Calculated properties

Compound	Symmetry	Functional	Remark	Energy of mixing from YAg and YZn in the Pm-3m structure [meV/atom]
Y3ZnAg2	No. 164	SCAN	doubtful: it includes the strain energy of another functional's geometry	-4.457